DFT results

Task: estimate the r2SCAN+U+rVV10 result for V3OF11 (space group P21, #4).
Answer: E_above_hull 5 meV per atom and mass per unit volume 3.43 g cm⁻³

Q: What does r2SCAN+rVV10 shifted to the HSE06 gap give for C12H12CuN8 (space group P-1, #2)?
A: The computed excess of the optical onset over the energy gap is 0.00 eV, the optical absorption edge at 10 μm⁻¹ (direct transitions only) is 3.63 eV, the direct-transition absorption coefficient α(589 nm) is 0.00 per μm and the η_max of an ideal 0.5 μm thick solar cell (direct transitions only) is 7.5 %.

Q: What does r2SCAN+rVV10 give for C28H28Br2Cd2N4O10 (space group P-1)?
A: The electron band mass is 8.50 m0.

Task: estimate the r²SCAN result for Pr2Co2SiC (space group Immm, #71).
Answer: electric field gradient Vzz at Co -5.37 ×10²¹ V/m², EFG asymmetry parameter η at the Co site 0.61, absolute value of eQV_zz/h at the cobalt nucleus 54.6 MHz, frequency of the uppermost Co NQR line 11.2 MHz, electric field gradient Vzz at Si -4.63 ×10²¹ V/m² and EFG asymmetry parameter η at the Si site 0.81